formula & space group & theory & remark & energy of mixing from FeGe and FePb in the P6/mmm structure [meV/atom] \\
\hline
Fe3Pb2Ge & P-6m2 & r²SCAN & doubtful: it includes the strain energy of another functional's geometry & 28.34 \\